DFT results

FePd4Co3Pt [No. 8] / MACE-MPA-0 (machine-learned potential) / shear modulus (Hill average) 78.74 GPa / Young's modulus (Hill average) 206.5 GPa / highest zone-centre vibration of the computed cell 212.2 cm⁻¹ / energy of mixing from FePd4Pt4 and FePd4Co4 in the C2/m structure -5.882 meV/atom / Poisson's ratio (Hill average) 0.311 / longitudinal speed of sound in a polycrystal 5.032 km/s
Zr6SnBi2 [No. 189] / MACE-MPA-0 (machine-learned potential) / shear modulus (Hill average) 47.14 GPa / Young's modulus (Hill average) 122.5 GPa / elastic constant C11 160.4 GPa / elastic constant C12 80.14 GPa / elastic constant C13 75.83 GPa / elastic constant C33 136.7 GPa
Lu3TeSe2H3 [No. 155] / PET-OMAD-S (machine-learned potential) / shear modulus (Hill average) 44.47 GPa / Young's modulus (Hill average) 113.0 GPa / highest zone-centre vibration of the computed cell 1073 cm⁻¹ / energy of mixing from LuTeH and LuSeH in the P-6m2 structure 21.87 meV/atom / Poisson's ratio (Hill average) 0.270 / longitudinal speed of sound in a polycrystal 3.888 km/s
MgScZr2 [No. 99] / PET-MAD-S 1.6 (machine-learned potential) / shear modulus (Hill average) 18.91 GPa / Young's modulus (Hill average) 51.10 GPa / elastic constant C11 102.8 GPa / elastic constant C12 18.61 GPa / elastic constant C13 48.80 GPa / elastic constant C33 76.52 GPa
In6Ga2TeSe7 [Cm] / PET-OMat-S+D3(BJ) (machine-learned potential) / shear modulus (Hill average) 14.22 GPa / Young's modulus (Hill average) 36.26 GPa / Poisson's ratio (Hill average) 0.275
CuAlSTe [Cc] / PET-OMat-S (machine-learned potential) / shear modulus (Hill average) 27.37 GPa / Young's modulus (Hill average) 71.71 GPa / Poisson's ratio (Hill average) 0.310 / longitudinal speed of sound in a polycrystal 4.679 km/s / transverse speed of sound in a polycrystal 2.455 km/s / elastic Debye temperature 288.0 K
Zr4N5 [No. 87] / MACE-MPA-0 (machine-learned potential) / shear modulus (Hill average) 110.5 GPa / Young's modulus (Hill average) 275.7 GPa / elastic constant C11 301.5 GPa / elastic constant C12 53.19 GPa / elastic constant C13 152.5 GPa / elastic constant C33 386.3 GPa
InAlGa2As2Sb2 [No. 8] / DFT-PBEsol / shear modulus (Hill average) 30.07 GPa / Young's modulus (Hill average) 76.56 GPa / highest zone-centre vibration of the computed cell 326.3 cm⁻¹ / energy of mixing from InAl3As2Sb2 and InGa3As2Sb2 in the Cm structure -7.083 meV/atom / Poisson's ratio (Hill average) 0.273 / Vickers hardness (empirical estimate) 4.541 GPa
RaAg2SnSe4 [No. 23] / PET-MAD-S 1.6 (machine-learned potential) / shear modulus (Hill average) 11.72 GPa / Young's modulus (Hill average) 31.32 GPa / Poisson's ratio (Hill average) 0.337 / longitudinal speed of sound in a polycrystal 2.802 km/s / transverse speed of sound in a polycrystal 1.391 km/s / elastic Debye temperature 149.5 K
Cs2MgCl4 [No. 139] / DFT-HSE06 / shear modulus (Hill average) 8.99 GPa / Young's modulus (Hill average) 23.21 GPa / elastic constant C11 34.90 GPa / elastic constant C12 11.25 GPa / elastic constant C13 10.36 GPa / elastic constant C33 32.74 GPa
Sc4Zr [No. 87] / PET-OMAD-S (machine-learned potential) / shear modulus (Hill average) 27.32 GPa / Young's modulus (Hill average) 70.80 GPa / elastic constant C11 87.68 GPa / elastic constant C12 38.88 GPa / elastic constant C13 46.29 GPa / elastic constant C33 82.12 GPa
ordered Sn0.5Si0.25Ge0.25 [No. 186] / GFN1-xTB (tight binding) / shear modulus (Hill average) 23.88 GPa / Young's modulus (Hill average) 64.21 GPa / highest zone-centre vibration of the computed cell 388.6 cm⁻¹ / energy of mixing from SnGe and SnSi in the P63/mmc structure -66.78 meV/atom / Poisson's ratio (Hill average) 0.345 / Vickers hardness (empirical estimate) 3.605 GPa